First-principles data

orthorhombic Ru4Ni2Pd3 [Immm, no. 71] was studied in MACE-MPA-0 (machine-learned potential) (remark: without LO-TO splitting), where its ω_max(Γ) equals 178 cm⁻¹.

CaSnAs2O8 [C2/m] was studied in vdW-DF-cx, where its E_f equals -1.66 eV atom⁻¹.

alpha-WCl6 (shear strain of +4.5% between the [1-100] and [11-20] directions) was studied in rev-vdW-DF2 (remark: doubtful), where its electron band mass equals 1.01 m_e.

Within DFT (PBEsol), rhombohedral Cd3S2Se [R3m, no. 160] is found to have an electron band mass of 0.09 m_e.

Within r2SCAN meta-GGA, tetragonal Ti4NiRh [P4/mmm, no. 123] ((001) in-plane biaxial strain of -3%, no out-of-plane cell relaxation) is found to have an average nearest-neighbor distance ⟨dNN⟩ of 2.595 Å, a shortest Rh–neighbor distance in the first coordination shell of 2.627 Å and a distance from Rh to its farthest first-shell neighbor of 2.627 Å.

Within HSE06 hybrid DFT, cubic HfZrIr6B [F-43m, no. 216] (under biaxial strain of +3% in the (001) plane) is found to have a DOS within ~0.2 eV of EF of 0.311 states/eV per atom.

Within r2SCAN meta-GGA, tetragonal ordered In0.5Al0.5P [P-4m2, no. 115] is found to have a computed direct gap Eg,dir of 2.128 eV. In the lab, In0.5Al0.5P (alloy, F-43m) shows a smallest direct gap of 2.61 eV (film, 6e+17 carriers per cm³, p-type cladding layer in laser structure, photoreflectance).

orthorhombic Co2S [Cmcm, no. 63] (at p = 4 GPa) was studied in vdW-DF, where its computed VBM–CBM gap equals 0.00 eV.

trigonal SrZn7O8 [P3m1, no. 156] (lattice fixed to that of CaZn7O8) was studied in r2SCAN meta-GGA, where its reciprocal of the direction-averaged inverse hole effective mass equals 0.782 m_e.

tetragonal Ba3In2O6 [I4/mmm, no. 139] (under biaxial strain of -1.6% in the (001) plane) was studied in DFT (PBEsol), where its threshold energy for strong absorption (10 per micrometer) equals 3.652 eV, its index of refraction at 589 nm equals 2.101, its k (589 nm) equals 0.278, its index of refraction at 193 nm equals 2.277 and its k (193 nm) equals 1.244.

Within r2SCAN meta-GGA, triclinic PbCd3Se2S2 [P1, no. 1] (ordering with P1 symmetry, 50% of pairs unlike) is found to have a computed VBM–CBM gap of 1.61 eV.

trigonal VZrPtS6 [P3m1, no. 156] was studied in N12, where its computed VBM–CBM gap equals 0.00 eV.

Within DFT (PBEsol), CrRu2Ir6 [C2/m] (-0.8% biaxial strain in the (001) plane) is found to have a mean atomic volume of 13.5 Å³/atom.

Within HSE06 hybrid DFT, cubic NbMn2Ga [Fm-3m, no. 225] (spin-unpolarized) is found to have a DOS within ~0.4 eV of EF of 1.288 states/eV per atom and an energy relative to the FM-initialized state of 1867 meV per Mn atom.

Within PET-MAD-S 1.6 (machine-learned potential), monoclinic Ag2HgSiSe2Te2 [Cm, no. 8] (ordering with Cm symmetry, 58% of pairs unlike) is found to have a bulk modulus B0 of 44 GPa.

Within DFT (PBEsol), orthorhombic ZrCrSb [Pnma, no. 62] is found to have a mean atomic volume of 18.8 Å³/atom.

Within MACE-MPA-0 (machine-learned potential), rhombohedral KInO2 [R-3m, no. 166] is found to have a lowest Γ-point phonon frequency excluding acoustic modes (imaginary reported as negative) of -115.8 cm⁻¹.

tetragonal AuGaS2 [P4_2/m, no. 84] was studied in M05-2X, where its computed direct gap Eg,dir equals 7.028 eV.

orthorhombic Ag2POF5 [Imm2, no. 44] was studied in HSE06 hybrid DFT, where its computed direct gap Eg,dir equals 3.781 eV.

cubic Zr4Au4AlGa3 [P-43m, no. 215] was studied in HSE06+BSE, where its median of the optical transition energies equals 2.622 eV.

rhombohedral Fe3Ge2 [R-3m, no. 166] (moments aligned in the same direction) was studied in DFT (PBEsol), where its mean atomic volume equals 12.9 Å³/atom.

Within HSE06 hybrid DFT, monoclinic MgHgZn2TeSe3 [Cm, no. 8] (under biaxial strain of +1.5% in the (001) plane) is found to have a computed direct gap Eg,dir of 1.739 eV, a reciprocal of the direction-averaged inverse hole effective mass of 0.305 m_e, an energy relative to the unstrained structure of 1.963 meV/atom and a mean in-plane normal stress in the tension-positive convention of 0.833 GPa.

rhombohedral H2TaNbO6 [R3, no. 146] was studied in HSE06 hybrid DFT, where its E_f equals -1.96 eV atom⁻¹.

Within MGGAC, monoclinic LiTaI6 [C2/m, no. 12] is found to have a computed direct gap Eg,dir of 1.281 eV.